## zinc-blende BP in F-43m, (110) surface, 6.4 Å film
PBE results
EA: 5.13 eV

## Sc2InGaN4 in P4/mmm, (110) surface, 4.5 Å film
LDA results
EA: 4.16 eV

## (0001) α-quartz silicon(IV) oxide surface in P3_221, No. 154, 7.3 Å thin film
HSE06 results
EA: 4.54 eV
expt.: SiO2 (phase not stated): electron affinity 0.9 eV

## (100) zinc tin trioxide surface in C2/m, No. 12, 10.4 Å thin film
PBE results
EA: 5.16 eV

## CdMnCl4, 2D sheet
PBE results
EA: 4.26 eV

## (11-20) K2HCl surface in R-3m, No. 166, 6.4 Å thin film
PBE results
EA: 1.08 eV

## (001) rutile manganous fluoride surface in P4_2/mnm, No. 136, 5.0 Å thin film
WC results
remark: not the ground state
EA: 3.06 eV

## CdZnSSe in P3m1, (11-20) surface, 4.0 Å film
PBEsol results
EA: 3.58 eV

## PbSnSeTe in R3m, (11-20) surface, 4.5 Å film
PBE results
EA: 3.57 eV

## ZrSnS4, 2D sheet
PBE results
EA: 6.18 eV

## HgZnS2 in R3m, (11-20) surface, 6.0 Å film
HSE06@PBE results
EA: 4.15 eV

## beta-Si3N4 in P63/m, (0001) surface, 4.3 Å film
LDA results
EA: 4.82 eV
expt.: Si3N4 (amorphous): electron affinity 2.1 eV

## (11-20) Al2PSb surface in R3m, No. 160, 4.1 Å thin film
WC results
EA: 3.87 eV

## NaAg2SbS4 in I-42m, (100) surface, 6.1 Å film
LDA results
EA: 4.07 eV

## (11-20) CuPt-ordered InGaAs2 surface, 4.2 Å thin film
HSEsol results
EA: 3.48 eV

## (010) In3Al2GaP3As3 surface in Cm, No. 8, 12.3 Å thin film
revPBE results
EA: 3.84 eV

## InGaSe2, neutral V_Ga defect in a sheet, 48-atom supercell
HSE03 results
EA: 5.67 eV

## half-Heusler ScPdSb in F-43m, (110) surface, 4.4 Å film
PBEsol results
EA: 3.56 eV

## (110) NaLiSe surface in F-43m, No. 216, 18.4 Å thin film
LDA results
remark: doubtful: the cells may differ in a second way, such as a distortion that only some of them made, so their differences needn't come from the stated change
EA: 2.25 eV

## 3R-moly disulfide, 2D sheet, 1-layer-thick film
PBE results
EA: 4.16 eV
expt.: MoS2 (P63/mmc): electron affinity 4 eV

## BiSbTe3 in R3m, No. 160, 2D sheet, 3 ML
r²SCAN+D4 results
remark: doubtful
EA: 4.40 eV

## (100) barium metatantalate surface in Pbam, No. 55, 12.2 Å thin film
HSE06@PBE results
EA: 2.49 eV

## (11-20) Ga3Al2As3Sb2 surface in R3m, No. 160, 6.2 Å thin film
PBE+D3(BJ) results
EA: 4.73 eV

## (010) double perovskite LiLa2TaO6 surface, 8.6 Å thin film
PBEsol results
EA: 2.07 eV

## (100) hafnium zirconate surface in I-4m2, No. 119, 6.0 Å thin film
HSE06@PBE results
EA: 2.12 eV

## (110) KAg3Se2 surface in C2/m, No. 12, 4.2 Å thin film
SCAN results
EA: 2.51 eV

## HfPtSSe3 in Pm, sheet, 1 layer
PBE+D3(BJ) results
remark: doubtful
EA: 4.71 eV

## (111) antifluorite dipotassium hexachloroplatinate surface, 17.3 Å thin film
LDA results
EA: 5.08 eV

## (11-20) norsethite BaMgC2O6 surface in R-3m, No. 166, 10.1 Å thin film
LDA results
EA: 3.09 eV

## platinum(IV) selenide, 2D sheet
revPBE results
remark: doubtful: the k-points may have missed a band edge, or a crossing of bands
EA: 4.07 eV

## zinc-blende CdTe in F-43m, (110) surface, 11.4 Å film
r2SCAN results
EA: 3.67 eV
expt.: CdTe (cubic, F-43m): electron affinity 4.28 eV

## (11-20) zinc germanium dinitride surface in R3m, No. 160, 4.8 Å thin film
r²SCANh results
EA: 4.82 eV